Computed values

Crystal & Symmetry & System & Functional & Remark & Result & lab value \\
\hline
As2Br2ClI3 & - & sheet & PBEsol+D3 & doubtful & E$_{vac}$ − E$_{VBM}$ 6.10 eV & - \\
monoclinic NbW$_2$MoSi$_8$ & P2/m & - & PBE+SOC & - & calculated E$_g$ 0.00 eV & - \\
rhombohedral RuNiAg$_2$ & R3m & - & MACE-MPA-0 (machine-learned potential) & - & E$_{form}$ 0.28 eV/atom & - \\
tetragonal SrPbTi$_2$O$_6$ & P4/mmm & -2.4% biaxial strain parallel to (001) & r2SCAN meta-GGA & doubtful & m$_e$* 0.65 m_e & - \\
orthorhombic LiOH & Cmcm & - & PBE+D3(BJ) & - & E$_{form}$ -1.55 eV/atom & LiOH (P4/nmm): formation enthalpy = -484.93 kJ/mol (298.15 K) \\
Lu2AsN2 & I4/mmm & at 2 GPa & PBEsol+SOC & - & calculated E$_g$ 0.00 eV & - \\
trigonal LaLuY$_2$O$_6$ & P3m1 & (0001) plane strained biaxially by -2.25%, remaining dimensions unchanged & DFT (PBE) & - & total energy per atom referenced to zero strain 17.16 meV atom⁻¹; mean biaxial stress (tension positive) -9.031 GPa & - \\
tetragonal Hf$_2$ZrNbO$_8$ & P$\bar{4}$2m & - & SevenNet-0 (machine-learned potential) & - & bulk modulus B$_0$ 168 GPa & - \\
layered α-LiAlO$_2$ & - & +1% biaxial strain parallel to (0001) & PET-OMat-S (machine-learned potential) & without LO-TO splitting & highest optical phonon frequency at Γ 687 cm-1 & - \\
hexagonal HfPt$_6$Si$_6$ & P6/mmm & at a pressure of 2.5 GPa & DFT (PBEsol) & - & atomic volume 15.1 A^3/atom & - \\
hexagonal W$_3$HfS$_8$ & P$\bar{6}$m2 & lattice fixed to that of W$_3$VS$_8$ & DFT (PBE) & - & DOS near E$_F$ (about ±0.4 eV) 0.117 states/eV per atom & - \\
trigonal BaSr$_2$Zr$_3$O$_9$ & P$\bar{3}$m1 & - & DFT (PBEsol) & doubtful & hole eff. mass (directional harmonic avg.) 1.237 m_e & - \\